KSbO3-type La$_{3}$Ir$_{3}$O$_{11}$ by DFT (r2SCAN) (remark: the magnetic order is undecided) => net magnetization 0.0 Bohr magnetons per atom
RbNa$_{2}$Ba$_{2}$H$_{5}$Br$_{2}$ (I4/mmm, no. 139) by r2SCAN+U ΔSCF => Ce³⁺ Stokes shift 0.61 eV